Relaxed structures from a DFT study of the step HfCl3* → HfCl2* + Cl* (earlier: HfCl4 dissociates at its bond to Cl) on bare monoclinic ZrO2(-111)

They can include metastable forms, forms that only their symmetry keeps from distorting, and reference structures, such as a clean host or a free molecule. Many lattices were held, and may come from another functional. Learned potentials proposed many of the starting structures, and made any amorphous part.

A slab (4 Cl, 1 Hf, 72 O and 36 Zr atoms), relaxed in r2SCAN+rVV10 with the first 36 atoms held:
113
Lattice="11.9703 0 0 -4.9808 11.1149 0 0 0 22" pbc="T T F"
O 8.003 3.232 4.75
O 2.352 6.937 4.75
O -3.298 10.642 4.75
O 10.682 0.442 5.196
O 5.031 4.147 5.196
O -0.619 7.852 5.196
O 4.436 0.532 5.287
O -1.214 4.237 5.287
O 5.106 7.942 5.287
Zr 9.528 2.347 5.649
Zr 3.877 6.052 5.649
Zr -1.773 9.757 5.649
O 8.232 0.659 5.677
O 2.582 4.364 5.677
O -3.069 8.069 5.677
O 1.8 2.027 5.892
Zr 3.832 2.599 5.905
O 8.12 5.732 5.892
Zr -1.819 6.304 5.905
O 2.47 9.437 5.892
Zr 4.501 10.009 5.905
Zr 6.307 0.128 6.181
Zr 0.589 0.353 6.178
Zr 0.657 3.833 6.181
Zr 6.909 4.058 6.178
Zr 6.976 7.538 6.181
Zr 1.258 7.763 6.178
O 5.876 2.143 6.698
O 0.226 5.848 6.698
O 6.546 9.553 6.698
O -0.562 2.257 6.899
O 5.758 5.962 6.899
O 0.108 9.667 6.899
O 8.593 3.098 7.248
O 2.943 6.803 7.248
O -2.708 10.508 7.248
O 3.763 2.974 7.88
O -1.878 6.663 7.897
O 4.453 10.378 7.856
O 6.671 0.219 8.253
O 1.048 3.935 8.264
O 7.382 7.589 8.275
O 0.246 0.307 8.488
O 6.585 4.036 8.476
O 0.901 7.711 8.477
Zr 5.533 2.085 8.792
Zr -0.101 5.784 8.807
Zr 6.232 9.458 8.791
O -1.399 4.17 8.94
O 4.935 7.859 8.908
O 4.248 0.471 8.987
Zr 0.366 9.706 9.037
Zr -0.245 2.302 9.051
Zr 6.047 5.994 9.077
Zr 2.981 7.301 9.236
Zr 8.635 3.588 9.276
Zr -2.709 11.01 9.275
Zr 8.441 0.172 9.429
O 9.791 1.716 9.403
O 4.095 5.451 9.36
O -1.569 9.124 9.355
Zr 2.772 3.862 9.531
Zr -2.859 7.545 9.535
O 1.807 1.891 9.838
O 2.425 9.301 9.773
O 8.143 5.543 9.923
O 7.315 2.032 10.006
O -4.003 9.392 10.048
O 1.68 5.731 10.075
O 4.537 3.011 10.338
O 5.113 10.224 10.317
O -1.116 6.613 10.416
O -0.123 3.016 11.019
O 6.12 6.54 11.108
O 0.409 10.155 11.101
O 3.368 7.485 11.428
O -2.346 11.039 11.43
O 8.114 0.081 11.474
O 9.038 3.447 11.579
O 2.447 3.783 11.659
O -3.181 7.535 11.659
O 0.13 0.27 11.875
Zr 2.148 9.222 11.921
O 0.907 7.666 12.148
O 5.688 1.461 12.233
Zr 1.441 1.851 12.162
Zr 7.621 2.034 12.205
Zr 7.796 5.539 12.151
Zr 2.167 5.861 12.226
Zr -3.602 9.52 12.235
Zr 5.261 10.715 12.24
Zr 4.538 3.29 12.307
O 6.584 3.861 12.321
Zr -1.092 7.104 12.369
Zr -1.026 3.795 12.603
O 6.362 9.004 12.634
Zr -0.601 10.999 12.646
O 4.165 5.289 12.717
O 0.23 5.366 12.736
Zr 5.173 7.183 12.78
O -1.522 9.048 12.917
O 3.363 1.773 13.072
O -2.284 5.527 13.071
O 3.856 9.472 13.312
O 9.197 1.009 13.477
O 0.203 2.599 13.541
O 6.736 6.369 13.607
O 1.296 10.288 13.627
Cl -3.38 10.776 14.413
Cl 2.791 6.962 14.495
Hf 2.974 10.85 14.535
Cl 6.932 2.007 14.923
Cl 3.488 10.152 16.693

A slab (4 Cl, 1 Hf, 72 O and 36 Zr atoms), relaxed in rev-vdW-DF2 with the first 36 atoms held:
113
Lattice="11.9703 0 0 -4.9808 11.1149 0 0 0 22" pbc="T T F"
O 8.003 3.232 4.75
O 2.352 6.937 4.75
O -3.298 10.642 4.75
O 10.682 0.442 5.196
O 5.031 4.147 5.196
O -0.619 7.852 5.196
O 4.436 0.532 5.287
O -1.214 4.237 5.287
O 5.106 7.942 5.287
Zr 9.528 2.347 5.649
Zr 3.877 6.052 5.649
Zr -1.773 9.757 5.649
O 8.232 0.659 5.677
O 2.582 4.364 5.677
O -3.069 8.069 5.677
O 1.8 2.027 5.892
Zr 3.832 2.599 5.905
O 8.12 5.732 5.892
Zr -1.819 6.304 5.905
O 2.47 9.437 5.892
Zr 4.501 10.009 5.905
Zr 6.307 0.128 6.181
Zr 0.589 0.353 6.178
Zr 0.657 3.833 6.181
Zr 6.909 4.058 6.178
Zr 6.976 7.538 6.181
Zr 1.258 7.763 6.178
O 5.876 2.143 6.698
O 0.226 5.848 6.698
O 6.546 9.553 6.698
O -0.562 2.257 6.899
O 5.758 5.962 6.899
O 0.108 9.667 6.899
O 8.593 3.098 7.248
O 2.943 6.803 7.248
O -2.708 10.508 7.248
O 3.759 2.973 7.888
O -1.883 6.661 7.906
O 4.448 10.375 7.865
O 6.674 0.22 8.259
O 1.05 3.937 8.271
O 7.383 7.591 8.282
O 0.242 0.304 8.499
O 6.583 4.032 8.488
O 0.9 7.709 8.488
Zr 5.532 2.083 8.797
Zr -0.104 5.782 8.814
Zr 6.23 9.457 8.797
O 4.931 7.856 8.922
O 4.244 0.468 8.997
O -1.403 4.167 8.954
Zr 0.369 9.71 9.049
Zr -0.244 2.305 9.062
Zr 6.049 5.997 9.092
Zr 2.973 7.293 9.249
Zr 8.626 3.58 9.289
Zr -2.714 11.001 9.287
Zr 8.44 0.166 9.449
O 9.79 1.713 9.413
O 4.094 5.446 9.372
O -1.57 9.121 9.366
Zr 2.77 3.856 9.551
Zr -2.862 7.541 9.555
O 2.423 9.299 9.791
O 1.804 1.887 9.853
O 8.139 5.541 9.94
O 7.308 2.023 10.03
O 1.673 5.726 10.096
O -4.009 9.386 10.069
O 5.114 10.218 10.337
O 4.538 3.001 10.358
O -1.115 6.608 10.437
O -0.13 3.006 11.044
O 6.113 6.533 11.133
O 0.404 10.15 11.124
O 3.368 7.483 11.449
O 8.115 0.073 11.505
O -2.347 11.038 11.453
O 9.035 3.443 11.598
O 2.442 3.772 11.684
O -3.185 7.527 11.686
O 0.127 0.262 11.905
Zr 2.146 9.219 11.948
Zr 1.439 1.843 12.19
Zr 7.624 2.028 12.241
Zr 7.79 5.534 12.18
O 0.903 7.661 12.188
O 5.687 1.45 12.267
Zr 4.532 3.276 12.333
Zr 2.168 5.857 12.255
Zr -3.604 9.517 12.269
Zr 5.254 10.704 12.269
O 6.579 3.854 12.357
Zr -1.1 7.09 12.397
Zr -1.031 3.781 12.637
O 4.164 5.279 12.746
O 6.359 8.994 12.668
Zr -0.605 10.988 12.684
O 0.228 5.355 12.766
Zr 5.165 7.178 12.817
O -1.527 9.04 12.956
O 3.357 1.763 13.121
O -2.29 5.515 13.114
O 3.852 9.457 13.352
O 9.201 1.006 13.513
O 0.2 2.584 13.581
O 6.734 6.361 13.648
O 1.286 10.279 13.668
Cl 2.797 6.941 14.53
Cl -3.392 10.753 14.454
Hf 2.97 10.844 14.581
Cl 6.937 2.011 14.96
Cl 3.473 10.14 16.749

A slab (4 Cl, 1 Hf, 72 O and 36 Zr atoms), relaxed in PBEsol with the first 36 atoms held:
113
Lattice="11.9703 0 0 -4.9808 11.1149 0 0 0 22" pbc="T T F"
O 8.003 3.232 4.75
O 2.352 6.937 4.75
O -3.298 10.642 4.75
O 10.682 0.442 5.196
O 5.031 4.147 5.196
O -0.619 7.852 5.196
O 4.436 0.532 5.287
O -1.214 4.237 5.287
O 5.106 7.942 5.287
Zr 9.528 2.347 5.649
Zr 3.877 6.052 5.649
Zr -1.773 9.757 5.649
O 8.232 0.659 5.677
O 2.582 4.364 5.677
O -3.069 8.069 5.677
O 1.8 2.027 5.892
Zr 3.832 2.599 5.905
O 8.12 5.732 5.892
Zr -1.819 6.304 5.905
O 2.47 9.437 5.892
Zr 4.501 10.009 5.905
Zr 6.307 0.128 6.181
Zr 0.589 0.353 6.178
Zr 0.657 3.833 6.181
Zr 6.909 4.058 6.178
Zr 6.976 7.538 6.181
Zr 1.258 7.763 6.178
O 5.876 2.143 6.698
O 0.226 5.848 6.698
O 6.546 9.553 6.698
O -0.562 2.257 6.899
O 5.758 5.962 6.899
O 0.108 9.667 6.899
O 8.593 3.098 7.248
O 2.943 6.803 7.248
O -2.708 10.508 7.248
O 3.759 2.961 7.873
O -1.883 6.651 7.889
O 4.447 10.362 7.853
O 6.668 0.216 8.246
O 1.042 3.933 8.255
O 7.375 7.589 8.267
O 0.245 0.304 8.477
O 6.585 4.029 8.467
O 0.901 7.708 8.465
Zr 5.531 2.074 8.776
Zr -0.106 5.777 8.789
Zr 6.227 9.45 8.777
O -1.401 4.166 8.948
O 4.933 7.854 8.916
O 4.247 0.465 8.982
Zr -0.245 2.3 9.035
Zr 0.366 9.707 9.027
Zr 6.046 5.991 9.063
Zr 2.972 7.293 9.229
Zr 8.627 3.576 9.27
O 4.091 5.445 9.34
O -1.574 9.122 9.333
Zr -2.714 11.005 9.264
Zr 8.44 0.171 9.426
O 9.786 1.713 9.378
Zr 2.77 3.861 9.524
Zr -2.863 7.549 9.526
O 1.8 1.886 9.826
O 2.416 9.296 9.765
O 8.138 5.538 9.907
O 7.313 2.02 9.996
O -4.006 9.389 10.035
O 1.678 5.726 10.057
O 4.535 3.008 10.315
O 5.117 10.237 10.301
O -1.115 6.627 10.389
O -0.129 2.987 11.003
O 6.114 6.515 11.093
O 0.396 10.14 11.09
O 3.359 7.474 11.409
O -2.358 11.031 11.407
O 8.107 0.068 11.461
O 9.027 3.437 11.566
O 2.442 3.775 11.636
O -3.19 7.524 11.636
O 0.126 0.247 11.902
Zr 2.136 9.209 11.905
Zr 1.433 1.835 12.139
Zr 7.792 5.518 12.123
O 5.681 1.448 12.219
Zr 7.616 2.02 12.198
Zr 2.175 5.857 12.203
O 0.905 7.654 12.161
Zr -3.604 9.513 12.218
Zr 5.249 10.691 12.229
Zr 4.532 3.272 12.276
O 6.579 3.843 12.313
Zr -1.102 7.088 12.334
Zr -1.021 3.788 12.572
O 6.358 8.986 12.628
Zr -0.617 10.985 12.628
O 4.166 5.272 12.683
O 0.228 5.355 12.692
Zr 5.173 7.157 12.761
O -1.532 9.033 12.878
O 3.357 1.764 13.034
O -2.283 5.517 13.034
O 3.842 9.454 13.292
O 9.192 0.984 13.456
O 0.205 2.6 13.517
O 6.735 6.345 13.582
O 1.277 10.277 13.603
Cl -3.296 10.783 14.371
Cl 2.838 6.938 14.456
Hf 2.957 10.834 14.506
Cl 6.944 1.991 14.883
Cl 3.423 10.15 16.677
